| crystal | symmetry | system | theory | result |
|---|---|---|---|---|
| sodium thiochromite | P-3m1, trigonal | lattice parameters set to NaCrSe2 values | PBEsol+DMFT | calculated band gap 1.47 eV |
| Zr6NiSn2 | P-62m, hexagonal | - | DFT-r2SCAN | density of states within about 0.2 eV of the Fermi level 0.889 states/eV per atom |
| Cd5SnS5Se | Pm, monoclinic | - | PET-OMat-S (machine-learned potential) | lowest optical phonon at the zone centre (negative if imaginary) 37.58 cm⁻¹ |
| Ti4NbW3Cu4 | P-1, triclinic | P = 2.5 GPa | DFT-HSE06 | volume 14.7 Å³/atom |
| Au5Ag4Bi | P3m1, trigonal | - | r2SCAN+SOC | density of states within about 0.2 eV of the Fermi level 0.313 states/eV per atom |
| Co5Ni3Pd2 | Amm2, orthorhombic | - | OFR2 | calculated band gap 0.00 eV |
| Sn3Mn3Se2Te4 | P3m1, trigonal | - | DFT-PBEsol | volume 32.9 Å³/atom |
| SeO2Br2 | P4/mmm | - | LAK | density of states within about 0.2 eV of the Fermi level 0.572 states/eV per atom |